Al(Me-amd)(C2H5) adsorbed on Al-terminated NiAl(100), Me-amd: N,N'-dimethylacetamidinate | rev-vdW-DF2 (remark: this method missed its lab check) | formation energy (against Al(s), CH4(g), NH3(g) and H2(g)): 1.88 eV
As-site vacancy near the interface of Al2O3 atop As-terminated In0.5Ga0.5As(001), 3.8 Å into the In0.5Ga0.5As from interface 1, the upper As-terminated (001) face of In0.5Ga0.5As against Al2O3, at a site bonded to 2 Ga + 2 In, Fermi level at the VBM of In0.5Ga0.5As, against grey As | r2SCAN (remark: one site in one model; the defect moves or rebonds away from this site; includes a wider rearrangement of the stack; not converged with the cell's size; not checked against measurements) | formation energy (charge -3): 3.52 eV
SiClN(C(CH3)(NCH3))(CH3) adsorbed on Co/Si-terminated CoSi2(110) | optB88-vdW//rev-vdW-DF2 (remark: the same calculation in rev-vdW-DF2 missed its lab check) | formation energy (against CH4(g), NH3(g), SiH4(g), HCl(g) and H2(g)): 1.31 eV
interstitial O near the interface of amorphous ZrO2 on amorphous Al2O3, 3.2 Å into the amorphous ZrO2 from interface 2, bonded to 2 O at charge +2, bonded to 3 Zr at charge -2, Fermi level at the VBM of amorphous ZrO2, against O2 molecules | HISS (remark: one site in one model; not checked against measurements) | formation energy (charge +1): -0.97 eV | formation energy (charge 0): 0.78 eV | formation energy (charge -2): 5.34 eV
H interstitial close to the Si(110)/SiO2 interface, in a-SiO2, 4.4 Å from interface 1, bonded to 1 O when q = +1 and to 1 Si when q = -1, EF − E_VBM(Si) = 0, H2 molecular reference | HISS (remark: one site in one model; not checked against measurements) | formation energy (charge 0): 2.31 eV
interstitial O near the interface of amorphous Al2O3 on amorphous SiO2, 0.9 Å into the amorphous Al2O3 from interface 2, bonded to 4 Al at charge +2, bonded to 4 Al at charge -2, Fermi level at the VBM of amorphous Al2O3, against O2 molecules | HSE06 (remark: one site in one model; the defect moves or rebonds away from this site; not converged with the cell's size; not checked against measurements) | formation energy (charge +1): 0.80 eV
SiH3SiH2SiH2 adsorbed on Si-terminated Mo3Si(110) precovered with 3.0 CO per nm², 1.35 nm² cell | r2SCAN+rVV10//rev-vdW-DF2 (remark: the same calculation in rev-vdW-DF2 missed its lab check on clean surfaces) | formation energy (against SiH4(g) and H2(g)): -2.00 eV
COOH adsorbed on Rh(111) precovered with 1.9 acac per nm², 1.57 nm² cell, acac: acetylacetonate | optB88-vdW//rev-vdW-DF2 (remark: the same calculation in rev-vdW-DF2 missed its lab check on clean surfaces) | formation energy (against H2O(g), CH4(g) and H2(g)): 0.68 eV
interstitial O2 molecule in a-InZnO with In:Zn = 1:1, at a site beside a void where it rests at charge 0 as a triplet O2 molecule, with O bonded to In at 2.58 Å, and O bonded to Zn at 2.19 Å, Fermi level at the conduction band minimum, against O2 gas | HSE06 (relaxed in HSE06) (remark: a learned potential made the glass; not checked against measurements, and a related check on crystals missed; without dispersion; one site in one model) | formation energy (charge -2): 0.95 eV
interstitial O near the interfaces of the Si(001)/SiO2/ZrO2 stack, 4.7 Å into the amorphous ZrO2 from interface 3, the second interface of SiO2 with ZrO2, bonded to 1 Si + 2 Zr at charge -2, Fermi level at the VBM of Si, against O2 molecules | HSE06 (remark: one site in one model; includes a wider rearrangement of the stack; the defect moves or rebonds away from this site; not converged with the cell's size; not checked against measurements) | formation energy (charge -2): -2.63 eV
acac adsorbed on Al-terminated θ-CuAl2(001) precovered with 10.9 Al per nm², 1.83 nm² cell, acac: acetylacetonate | optB88-vdW//rev-vdW-DF2 (remark: the same calculation in rev-vdW-DF2 missed its lab check on clean surfaces; the surface itself rearranges; the layer rearranges into a higher form than its reference, and a lower one may exist) | formation energy (against CH4(g), H2O(g) and H2(g)): 2.55 eV
oxygen vacancy in amorphous indium–tungsten oxide (In:W atomic ratio 5:1), site-averaged, Fermi level at the conduction band minimum (n-type limit), ½O2 reference | r2SCAN (remark: a learned potential made the glass; not checked against measurements; single trapped electrons weren't searched, and may be lower in hybrids; at some sites another trap is over 1 eV lower) | formation energy (charge 0): 3.75 eV